Calculated properties

formula & space group & system & method & result \\
\hline
Nb2IrCo3 & P63/mmc & (10-10) surface, 12.3 Å film & PBEsol & electronic density of states near the Fermi level (within about 0.2 eV) 1.286 states/eV per atom \\
Mg-Ir-Zn compound MgIrZn$_{2}$ & #119 & - & TM & electronic density of states near the Fermi level (within about 0.2 eV) 0.353 states/eV per atom; average Fermi velocity 6.461 10⁵ m/s \\